r²SCAN+rVV10 predicts that Cs3CeAc3S8 (space group R-3m, rhombohedral) has a mean Bader charge (Cs) of 0.81 e, a mean Bader charge (Ce) of 1.98 e, a mean Bader charge (Ac) of 2.07 e and a mean Bader charge (S) of -1.33 e. r2SCAN gives Ho3Ir2Ge3 (space group Cmcm, orthorhombic) a bulk modulus of 121 GPa. r2SCAN gives La2Ir5Ga4 (space group Fmmm, orthorhombic) an absorption of a small sphere in water (400 to 700 nm) of 17 μm²/μm³ and an absorption of a small sphere in water (700 to 1350 nm) of 4.9 μm²/μm³. r2SCAN gives LaGeS3 (space group P21/c, monoclinic) a mean Bader basin volume (La) of 21.4 Å³, a mean Bader basin volume (Ge) of 13.7 Å³ and a mean Bader basin volume (S) of 28.5 Å³.